Simulation summary

With DFT (LDA), we obtain for tetragonal Al3InY6Zn2 (space group I4mm) (remark: doubtful: it includes the strain energy of another functional's geometry) an enthalpy of mixing ΔH_mix from the P4/mmm end members Y3ZnAl2 and Y3ZnIn2 of 5.086 meV/atom.